r2SCAN+rVV10 run on nickel iridium selenide (NiIr2Se5) (Cmcm, No. 63) finished: mean Ni Bader volume = 10.9 Å3, mean Ir Bader volume = 16.7 Å3, mean Se Bader volume = 24.6 Å3
r2SCAN run on hafnium titanium boride (HfTiB4) (P6/mmm, No. 191) finished: mean Hf Bader volume = 11.4 Å3, mean Ti Bader volume = 8.4 Å3, mean B Bader volume = 8.9 Å3
r2SCAN run on intermetallic Y4HfIr5 (P4/mmm, No. 123) finished: mean Y Bader volume = 13.7 Å3, mean Hf Bader volume = 12.2 Å3, mean Ir Bader volume = 25.5 Å3
r2SCAN run on Hf8ON2 (C2/m, No. 12) finished: mean Hf Bader volume = 18.8 Å3, mean O Bader volume = 9.8 Å3, mean N Bader volume = 12.1 Å3
r2SCAN run on intermetallic Mg2Rh3In5 (C2/c, No. 15) finished: mean Mg Bader volume = 7.1 Å3, mean Rh Bader volume = 24.0 Å3, mean In Bader volume = 22.1 Å3
r2SCAN+rVV10 run on magnesium mercury telluride (MgHgTe2) (P-4m2, No. 115) finished: mean Mg Bader volume = 7.6 Å3, mean Hg Bader volume = 29.7 Å3, mean Te Bader volume = 49.4 Å3
r2SCAN+rVV10 run on C6H14O2S2 (P-1) finished: mean C Bader volume = 9.4 Å3, mean H Bader volume = 6.0 Å3, mean O Bader volume = 17.0 Å3, mean S Bader volume = 18.0 Å3
r2SCAN run on intermetallic Ca5Pt4Ag (P4/mmm, No. 123) finished: mean Ca Bader volume = 13.0 Å3, mean Pt Bader volume = 30.0 Å3, mean Ag Bader volume = 31.6 Å3
r2SCAN+rVV10 run on thallium holmium telluride (TlHoTe2) (R-3m, No. 166) finished: mean Tl Bader volume = 31.8 Å3, mean Ho Bader volume = 17.5 Å3, mean Te Bader volume = 42.7 Å3
r2SCAN run on CoNa2Te2F (P-3m1, No. 164) finished: mean Na Bader volume = 9.8 Å3, mean Co Bader volume = 11.9 Å3, mean Te Bader volume = 34.7 Å3, mean F Bader volume = 20.0 Å3
r2SCAN run on intermetallic Rh4Pt4In (I4/mmm, No. 139) finished: mean Rh Bader volume = 14.3 Å3, mean Pt Bader volume = 16.3 Å3, mean In Bader volume = 12.6 Å3
r2SCAN run on Hf4GaC2S (P-6m2) finished: mean Hf Bader volume = 13.0 Å3, mean Ga Bader volume = 24.1 Å3, mean C Bader volume = 14.1 Å3, mean S Bader volume = 20.1 Å3
r2SCAN run on yttrium cobalt phosphide (YCo2P2) (P4/nmm, No. 129) finished: mean Y Bader volume = 13.5 Å3, mean Co Bader volume = 11.7 Å3, mean P Bader volume = 15.9 Å3
r2SCAN run on Ba8Ag2Sn (P1) finished: mean Ba Bader volume = 44.5 Å3, mean Ag Bader volume = 51.4 Å3, mean Sn Bader volume = 61.8 Å3
r2SCAN run on Ca2PtAu2 (C2/m) finished: mean Ca Bader volume = 13.9 Å3, mean Pt Bader volume = 27.1 Å3, mean Au Bader volume = 29.9 Å3
r2SCAN+U run on lithium manganese ruthenium oxide (Li3MnRuO6) (C2, No. 5) finished: mean Li Bader volume = 3.0 Å3, mean Mn Bader volume = 6.6 Å3, mean Ru Bader volume = 9.8 Å3, mean O Bader volume = 13.2 Å3